We ran HSE06 on the (010) surface of Ge5STe4 (Cm) (6.1 Å film) and found that its E_vac − E_CBM is 4.16 eV.

When a 2D form of monoclinic GaIn3Te2Se2 (Cm, No. 8) (2-layer stack) is calculated with PBE0@PBE (remark: doubtful), the E_vac − E_CBM is 3.99 eV.

We ran r2SCAN+rVV10 on a 2D form of monoclinic BiSbTe3 (C2/m, No. 12) (2-layer stack) and found that its E_vac − E_CBM is 4.33 eV.

When monoclinic ordered Ge0.5Si0.5O2 (001) (C2, No. 5) (12.7 Å thick) is calculated with RPBE, the E_vac − E_CBM is 4.38 eV.